Computed values

Ra₂IBrF₂ (space group P4mm, tetragonal); r²SCAN+rVV10; average Bader charge of Ra: 1.66 e; average Bader charge of I: -0.75 e; average Bader charge of Br: -0.81 e; average Bader charge of F: -0.88 e
Pr₂Hf₂O₅S₂ (space group I4/mmm, tetragonal); DFT (r2SCAN); average Bader charge of Pr: 2.09 e; average Bader charge of Hf: 2.68 e; average Bader charge of O: -1.38 e; average Bader charge of S: -1.33 e
PdGeBi (space group C2/m, monoclinic); DFT (r2SCAN); average Bader charge of Pd: -0.58 e; average Bader charge of Ge: 0.25 e; average Bader charge of Bi: 0.33 e
KLi₂Tl₃I₆ (space group C2/m, monoclinic); r²SCAN+rVV10; average Bader charge of K: 0.81 e; average Bader charge of Li: 0.92 e; average Bader charge of Tl: 0.58 e; average Bader charge of I: -0.73 e
LiVMoO4Cl (space group P21/m); r²SCAN+U; average Bader charge of Li: 0.91 e; average Bader charge of V: 1.65 e; average Bader charge of Mo: 2.74 e; average Bader charge of O: -1.13 e; average Bader charge of Cl: -0.79 e
Ba₃Be₂O₅ (space group P2₁/c, monoclinic); DFT (r2SCAN); average Bader charge of Ba: 1.55 e; average Bader charge of Be: 1.73 e; average Bader charge of O: -1.62 e
Ti₅Sb₃ (space group Pnma, orthorhombic); DFT (r2SCAN); average Bader charge of Ti: 0.99 e; average Bader charge of Sb: -1.64 e
Tl3LaY2Se6 (space group C2/m); r²SCAN+rVV10; average Bader charge of Tl: 0.57 e; average Bader charge of La: 1.83 e; average Bader charge of Y: 1.95 e; average Bader charge of Se: -1.24 e
Hf2ZrRh (space group P4/mmm); DFT (r2SCAN); average Bader charge of Hf: 0.68 e; average Bader charge of Zr: 0.39 e; average Bader charge of Rh: -1.76 e
KRaSiO3(OH) (space group P21); DFT (r2SCAN); average Bader charge of K: 0.85 e; average Bader charge of Ra: 1.68 e; average Bader charge of H: 0.62 e; average Bader charge of Si: 3.29 e; average Bader charge of O: -1.61 e
Hg₄Te₂SeS (space group I4̄2m, tetragonal); r²SCAN+rVV10; average Bader charge of Hg: 0.34 e; average Bader charge of Te: -0.15 e; average Bader charge of Se: -0.45 e; average Bader charge of S: -0.59 e
Cs2PdBrCl5 (space group I4mm); r²SCAN+rVV10; average Bader charge of Cs: 0.87 e; average Bader charge of Pd: 0.99 e; average Bader charge of Br: -0.35 e; average Bader charge of Cl: -0.47 e